Calculated properties

| Compound | System | Method | Remark | E<sub>vac</sub>(modified) − E<sub>vac</sub>(unmodified), each relative to the potential deep in the slab [eV] |
|---|---|---|---|---|
| reconstructed clean β-Ga<sub>2</sub>O<sub>3</sub>(010) surface after adsorption of 7.3 HBr molecules per nm² | simulation cell with a 1.37 nm² cross-section parallel to the surface | HSE06//r2SCAN+rVV10 | a rebuilt layer, which a real surface needn't reach | 0.42 |
| a rearranged form of amorphous Al2O3 with F, after replacing 2.7 O per nm² by 2 F each | 1.11 nm² cell | rev-vdW-DF2//r2SCAN+rVV10 | one patch of a glass that a learned potential made | 0.24 |
| initially adsorbate-free anatase TiO<sub>2</sub>(101) with 3.4 × 10¹⁴ O atoms/cm² replaced, 2 F for each O | simulation cell with a 1.16 nm² cross-section parallel to the surface | rev-vdW-DF2//r2SCAN+rVV10 | - | 1.26 |
| Si(110) with top-site H termination (one H per top Si atom) and 0.8 F per nm² substituted for H | simulation cell with a 1.25 nm² cross-section parallel to the surface | HSE06//r2SCAN+rVV10 | r2SCAN+rVV10 missed its lab check on level shifts | 0.15 |
| originally adsorbate-free bixbyite In<sub>2</sub>O<sub>3</sub>(111) following oxygen-to-fluorine exchange (0.6 O removed per nm², 2 F added per O removed) | simulation cell with a 1.78 nm² cross-section parallel to the surface | rev-vdW-DF2//r2SCAN+rVV10 | - | 0.13 |
| initially bare α-quartz SiO2(0001), closed by siloxane bridges, after adsorbing 1.4 HBr per nm² | 1.44 nm² cell | RPBE//r2SCAN+rVV10 | a rebuilt layer, which a real surface needn't reach | -0.26 |
| hydroxylated rutile SnO2(110), with 4.7 terminal OH and 4.7 bridging OH per nm², after adsorbing 0.8 HCl per nm² | simulation cell with a 1.29 nm² cross-section parallel to the surface | r2SCAN+rVV10 | sensitive to the slab's thickness | 0.03 |
| OH-terminated a-InGaZnO<sub>4</sub> (rearranged) after substitution of Cl for 1.7 OH per nm² | simulation cell with a 1.16 nm² cross-section parallel to the surface | r2SCAN+rVV10 | one patch of a glass that a learned potential made | 0.64 |
| AlN(10-10) slab with 1.1 HF per nm² adsorbed on its originally bare surface | simulation cell with a 0.93 nm² cross-section parallel to the surface | rev-vdW-DF2//r2SCAN+rVV10 | - | 0.43 |
| a rearranged form of fluorinated monoclinic ZrO2(-111), with F, after adsorbing 4.5 HF per nm² | 1.33 nm² cell | HSE06//r2SCAN+rVV10 | a rebuilt layer, which a real surface needn't reach | -0.30 |
| a rearranged form of amorphous Ta2O5 with OH, after adsorbing 4.7 HF per nm² | 1.27 nm² cell | RPBE//r2SCAN+rVV10 | a rebuilt layer, which a real surface needn't reach; one patch of a glass that a learned potential made | 0.86 |
| initially bare (10-10) surface of GaN after replacing 2.0 N per nm² with 3 Cl each | simulation cell with a 0.99 nm² cross-section parallel to the surface | HSE06//r2SCAN+rVV10 | - | 2.13 |
| initially clean m-HfO<sub>2</sub>(-111) after O → 2 F exchange at 5.3 O sites per nm² | simulation cell with a 1.31 nm² cross-section parallel to the surface | RPBE//r2SCAN+rVV10 | - | 1.54 |
| dimerized Si<sub>0.5</sub>Ge<sub>0.5</sub>(100) (2×1) with one Cl at each end of every dimer, after O adsorption at an areal density of 13.1 atoms per nm² | simulation cell with a 1.23 nm² cross-section parallel to the surface | r2SCAN+rVV10 | a rebuilt layer, which a real surface needn't reach; one random arrangement of the alloy; this method missed its lab check on level shifts | -0.65 |
| MoS<sub>2</sub> nanosheet one layer thick, carrying 11.5 O adatoms per square nanometre | simulation cell with a 1.40 nm² cross-section parallel to the surface | HSE06//r2SCAN+rVV10 | a rebuilt layer, which a real surface needn't reach | 1.65 |
| initially clean Ge(100)-p(2×2) with buckled dimers after adsorption of 0.8 O atoms per nm² | simulation cell with a 1.28 nm² cross-section parallel to the surface | r2SCAN+rVV10 | a rebuilt layer, which a real surface needn't reach; this method missed its lab check on level shifts | 0.05 |